Crystal & Symmetry & Method & Remark & Calculated absorption onset relative to the band gap [eV] & Energy at which direct absorption first reaches 10 per micrometre [eV] & α_dir(589 nm) [per μm] & Ideal solar cell efficiency for a 0.5 μm thick absorber with direct absorption only [%] \\
\hline
Fe11Ga13O32 & P-1 & r²SCAN+U shifted to the HSE06 gap & - & 0.07 & 1.31 & 0.40 & 25.1 \\
AgPbF4 & I4/mcm & r²SCAN shifted to the HSE06 gap & - & 0.11 & 2.40 & 0.00 & 17.7 \\
NaFeSe2 & C2/c & r²SCAN shifted to the HSE06 gap & - & 0.16 & 2.40 & 0.00 & 15.0 \\
Cs3(AsF6)F & P4/mbm & r²SCAN shifted to the HSE06 gap & - & 0.08 & 1.91 & 0.00 & 2.7 \\
HfTiCl6 & P-31c & r²SCAN+U+rVV10 shifted to the HSE06 gap & - & 0.06 & 2.47 & 2.1 & 16.0 \\
Pb2CeF8 & C2/m & r²SCAN+rVV10 shifted to the HSE06 gap & - & 0.22 & 2.94 & 0.00 & 6.4 \\
laihunite (Fe3Si2O8) & - & r²SCAN+U shifted to the HSE06 gap & - & 0.08 & 3.00 & 0.55 & 9.5 \\
RbAgZrSe3 & P21/m & r²SCAN+rVV10 shifted to the HSE06 gap & - & 0.40 & 2.55 & 4.4 & 20.7 \\
Co2MnO6 & P-1 & r²SCAN+U+rVV10 shifted to the HSE06 gap & - & 0.29 & 2.79 & 0.00 & 9.8 \\
CuMn2V3(PO4)6 & P1 & r²SCAN+U shifted to the HSE06 gap & - & 0.01 & 2.74 & 0.00 & 9.5 \\
TlSrTiBr6 & Cc & r²SCAN+U+rVV10 shifted to the HSE06 gap & - & 0.09 & 3.81 & 0.00 & 5.1 \\
Tl3Co2PaO6 & C2/m & r²SCAN+U shifted to the HSE06 gap & - & 0.61 & 2.00 & 13 & 16.4 \\
NaRaSb & P-62m & r²SCAN+rVV10 shifted to the HSE06 gap & - & 0.09 & 2.02 & 12 & 29.7 \\
CdMn2SnO6 & R3 & r²SCAN+U shifted to the HSE06 gap & - & 0.23 & 1.94 & 28 & 22.1 \\
MnFeTi2O6 & P1 & r²SCAN+U shifted to the HSE06 gap & - & 0.03 & 3.22 & 0.00 & 9.1 \\
RbNdSe4 & P4/nbm & r²SCAN+rVV10 shifted to the HSE06 gap & 4f levels left out & 0.96 & 2.74 & 0.00 & 8.4 \\